Computed values

AgCuZnSnSe4 (C2, #5), C2 order
functional: PBEsol
total-energy difference E − E(ordered I-4): -1.756 meV per atom

ordered Cd2Se0.5S0.5Po (Fmm2, #42)
functional: PBEsol
total-energy difference E − E(ordered I-4): 20.65 meV per atom

MgAl2Se4 (I-42m, #121)
functional: MACE-MPA-0 (machine-learned potential)
total-energy difference E − E(ordered I-4): 16.71 meV per atom

BeAg2SiS4 (C2), C2 order
functional: MS1
remark: doubtful: it includes the strain energy of another functional's geometry
total-energy difference E − E(ordered I-4): 94.76 meV per atom